Q: What does r²SCAN give for a neutral missing aluminum atom in ScInAl [P-6m2, no. 187] (36-atom cell)?
A: The maximum change in position of a host atom is 0.278 Å.

Q: What does GGA-PBEsol give for neutral interstitial hydrogen in Ca₆MoO₈ [Fm-3m, no. 225] (30-atom cell)?
A: The maximum change in position of a host atom is 0.378 Å.

Task: estimate the HSE result for a neutral Se vacancy in CaAl2S2Se2 [Cccm] (56-atom cell).
Answer: maximum change in position of a host atom 0.260 Å

Q: What does r²SCAN give for a neutral H interstitial in In4PAs3 [Pm] (32-atom cell)?
A: The maximum change in position of a host atom is 0.474 Å.